orthorhombic iridium rhodium platinum oxide (IrRhPt<sub>2</sub>O<sub>8</sub>) (space group Immm, No. 71) by GGA-PBE → density of states within about 0.4 eV of the Fermi energy 0.555 states/eV per atom, spin polarisation in the vicinity of the Fermi level -0.89 %, maximum site-projected spin moment 0.228 Bohr magnetons, ΔE<sub>mix</sub> vs. Cmmm RhPtO<sub>4</sub> and Cmmm IrPtO<sub>4</sub> -7.627 meV/atom
trigonal ordered Sn<sub>0.125</sub>Ge<sub>0.75</sub>Si<sub>0.125</sub> (space group P3m1, No. 156), Al atom occupying a Si lattice site (Al<sub>Si</sub>), on 1 of 4 sublattice sites by rev-vdW-DF2 (remark: doubtful: it includes the strain energy of another functional's geometry) → energy of substitution -0.16 eV